formula & symmetry & case & functional & remark & surface energy [J/m2] \\
\hline
orthorhombic ordered Cd0.2Hg0.8S0.2Se0.8 & Imm2 & (010) facet, 4.3 Å film & DFT-LDA & doubtful: it includes the strain energy of another functional's geometry & 0.4 \\